Simulation summary

With r2SCAN meta-GGA, we obtain for NbHfBa2Se6 (P4/mmm) an E_form of -1.63 eV/atom.
Calculations on V7Si (I4/mmm) with r2SCAN meta-GGA yield a volume per atom of 13.2 Å³/atom.
With DFT-LDA, we obtain for NbTaLa2O8 (C2) a computed band gap of 3.78 eV.
With GLLB-SC, we obtain for GeSi13 (Cm) (P = 1.5 GPa) a computed band gap of 0.98 eV.
With MACE-MPA-0 (machine-learned potential), we obtain for CuAg7 (Fm-3m) (remark: without LO-TO splitting) a maximum zone-center phonon frequency (no LO-TO splitting) of 165 cm-1.
Calculations on Sn5Te7 (P-3m1) with rev-vdW-DF2 yield a volume per atom of 31.9 Å³/atom.
With r2SCAN meta-GGA, we obtain for VTaSi6C8 (Pm) (uniaxially strained by -3% along [100]) a reflectance R at λ = 589 nm of 28.72 %, a real refractive index (589 nm) of 3.250, an extinction coefficient k at 589 nm of 0.421, a real refractive index (193 nm) of 2.856 and an extinction coefficient k at 193 nm of 1.323.
With SCAN, we obtain for RbIBr2 (R-3m) (using the KIBr2 cell parameters) a m_e* of 0.71 m0.